Crystal	Symmetry	Theory	Result	observed
CaCd4Te5	I-4m2	r²SCAN+rVV10	volumetric mass density 5.16 g/cm³; energy relative to the most stable decomposition products 82 meV atom⁻¹; cohesive energy (E_coh) 2.72 eV/atom	-
Fe13Si2	P-1	r²SCAN	volumetric mass density 7.51 g/cm³; energy relative to the most stable decomposition products 11 meV atom⁻¹; cohesive energy (E_coh) 4.79 eV/atom; N(EF) 0.52 per eV per atom	-
Ca5Al5Sb	P-6m2	r²SCAN	volumetric mass density 2.74 g/cm³; energy relative to the most stable decomposition products 43 meV atom⁻¹; cohesive energy (E_coh) 3.32 eV/atom; N(EF) 0.13 per eV per atom	-
BaGeO3	P-1	r²SCAN	volumetric mass density 4.96 g/cm³; energy relative to the most stable decomposition products 12 meV atom⁻¹; cohesive energy (E_coh) 5.38 eV/atom	BaGeO3 (hexagonal): density = 4.73 g/cm³
Mg2Pd2Ga	C2/c	r²SCAN	volumetric mass density 6.40 g/cm³; energy relative to the most stable decomposition products 40 meV atom⁻¹; cohesive energy (E_coh) 3.50 eV/atom; N(EF) 0.31 per eV per atom	-
La3O3Se	R-3	r²SCAN+rVV10	volumetric mass density 5.94 g/cm³; energy relative to the most stable decomposition products 36 meV atom⁻¹; cohesive energy (E_coh) 6.73 eV/atom	-
Ta3Mo3N4	P4mm	r²SCAN+rVV10	volumetric mass density 12.80 g/cm³; energy relative to the most stable decomposition products 56 meV atom⁻¹; cohesive energy (E_coh) 7.15 eV/atom; N(EF) 0.30 per eV per atom	-
Ni2PdSi4	R-3m	r²SCAN	volumetric mass density 5.88 g/cm³; energy relative to the most stable decomposition products 23 meV atom⁻¹; cohesive energy (E_coh) 5.00 eV/atom; N(EF) 0.24 per eV per atom	-
phoenicochroite (Pb2CrO5)	-	r²SCAN	volumetric mass density 6.98 g/cm³; energy relative to the most stable decomposition products -30 meV atom⁻¹; cohesive energy (E_coh) 4.59 eV/atom	density = 7.01 g/cm³ (phoenicochroite)
Rh4ZnSi2	C2/m	r²SCAN	volumetric mass density 9.14 g/cm³; energy relative to the most stable decomposition products 202 meV atom⁻¹; cohesive energy (E_coh) 5.22 eV/atom; N(EF) 0.37 per eV per atom	-
SrMg2Au4	I4/mmm	r²SCAN	volumetric mass density 10.69 g/cm³; energy relative to the most stable decomposition products 22 meV atom⁻¹; cohesive energy (E_coh) 3.37 eV/atom; N(EF) 0.22 per eV per atom	-
Ca2Pd6As5	I4/mmm	r²SCAN	volumetric mass density 7.59 g/cm³; energy relative to the most stable decomposition products 41 meV atom⁻¹; cohesive energy (E_coh) 4.01 eV/atom; N(EF) 0.44 per eV per atom	-
Ag2HgSiS4	I-42m	r²SCAN	volumetric mass density 5.30 g/cm³; energy relative to the most stable decomposition products 10 meV atom⁻¹	-
Li2SiS3	Cc	r²SCAN+rVV10	volumetric mass density 1.99 g/cm³; energy relative to the most stable decomposition products -13 meV atom⁻¹; cohesive energy (E_coh) 4.09 eV/atom	Li2SiS3 (equilibrium orthorhombic, Cmc21): density = 1.97 g/cm³ (calculated from lattice parameters)
Li4CoF7	F-43m	r²SCAN+U	volumetric mass density 2.61 g/cm³; energy relative to the most stable decomposition products 42 meV atom⁻¹	-
ScPdGa	Pnma	r²SCAN	volumetric mass density 7.10 g/cm³; energy relative to the most stable decomposition products -45 meV atom⁻¹; cohesive energy (E_coh) 4.55 eV/atom; N(EF) 0.45 per eV per atom	-
Ba7SiN6	Pbcn	r²SCAN	volumetric mass density 5.91 g/cm³; energy relative to the most stable decomposition products 43 meV atom⁻¹; cohesive energy (E_coh) 4.20 eV/atom	-
Ga4GeSb2Se	I-42m	r²SCAN	volumetric mass density 5.31 g/cm³; energy relative to the most stable decomposition products 27 meV atom⁻¹; cohesive energy (E_coh) 3.12 eV/atom	-
K4BeAs2	R-3m	r²SCAN+rVV10	volumetric mass density 2.22 g/cm³; energy relative to the most stable decomposition products -48 meV atom⁻¹; cohesive energy (E_coh) 2.51 eV/atom	-
Mg2CdTeS2	Cmc21	r²SCAN+rVV10	volumetric mass density 3.72 g/cm³; energy relative to the most stable decomposition products 110 meV atom⁻¹; cohesive energy (E_coh) 3.46 eV/atom	-
Cd4OF6	P4_2/nmc	r²SCAN	volumetric mass density 6.31 g/cm³; energy relative to the most stable decomposition products -4 meV atom⁻¹; cohesive energy (E_coh) 3.40 eV/atom	-
Cd6RhO8	Fm-3m	r²SCAN	volumetric mass density 7.45 g/cm³; energy relative to the most stable decomposition products 30 meV atom⁻¹; cohesive energy (E_coh) 3.47 eV/atom	-
CaLaNi	Cmcm	r²SCAN	volumetric mass density 4.47 g/cm³; energy relative to the most stable decomposition products 1 meV atom⁻¹; cohesive energy (E_coh) 3.73 eV/atom; N(EF) 0.86 per eV per atom	-
AgScSe2	P3m1	r²SCAN	volumetric mass density 5.41 g/cm³; energy relative to the most stable decomposition products 21 meV atom⁻¹; cohesive energy (E_coh) 4.25 eV/atom	AgScSe2 (orthorhombic, AgErSe2 type, P212121): density = 5.33 g/cm³ (X-ray density)
In2F3	P21/c	r²SCAN+rVV10	volumetric mass density 5.07 g/cm³; energy relative to the most stable decomposition products 63 meV atom⁻¹; cohesive energy (E_coh) 3.80 eV/atom	-
Li2SeO4	P2_1/c	r²SCAN+rVV10	volumetric mass density 3.97 g/cm³; energy relative to the most stable decomposition products 181 meV atom⁻¹; cohesive energy (E_coh) 3.89 eV/atom	-
HfTiZnN	Cmcm	r²SCAN	volumetric mass density 9.32 g/cm³; energy relative to the most stable decomposition products -14 meV atom⁻¹; cohesive energy (E_coh) 5.53 eV/atom; N(EF) 0.44 per eV per atom	-
K2CdSnO4	C2	r²SCAN	volumetric mass density 4.36 g/cm³; energy relative to the most stable decomposition products 44 meV atom⁻¹; cohesive energy (E_coh) 3.78 eV/atom	-
HgTeSe2	C2/m	rev-vdW-DF2	volumetric mass density 7.32 g/cm³; energy relative to the most stable decomposition products 3 meV atom⁻¹	-
NaFeF3	Pnma	r²SCAN+U	volumetric mass density 3.72 g/cm³; energy relative to the most stable decomposition products -2 meV atom⁻¹	-
KPd3Tl2	P6/mmm	r²SCAN	volumetric mass density 9.58 g/cm³; energy relative to the most stable decomposition products 10 meV atom⁻¹; cohesive energy (E_coh) 3.13 eV/atom; N(EF) 0.48 per eV per atom	-
YTaRu2	Fm-3m	r²SCAN	volumetric mass density 11.36 g/cm³; energy relative to the most stable decomposition products 87 meV atom⁻¹; cohesive energy (E_coh) 6.54 eV/atom; N(EF) 0.14 per eV per atom	-